formula; case; theory; remark; result
solid In2(NMe2)4(Me)2; hypothetical P21/c molecular crystal with the packing of its Ga counterpart, primitive cell with Z = 4, disorder represented by an ordered model; rev-vdW-DF2; the real compound may be bridged, and far less volatile; "volumetric mass density 1.708 g cm⁻³; lattice repeat distance along the unique axis 15.636 Å"
Hf substituting for one Rh atom 4.5 Å beneath the stepped Rh(211) surface; -; BEEF-vdW on rescaled rev-vdW-DF2 geometries; the same calculation in rev-vdW-DF2 missed its lab check on pure metals; Hf_Rh defect formation energy with chemical potentials from solid Hf and solid Rh -2.30 eV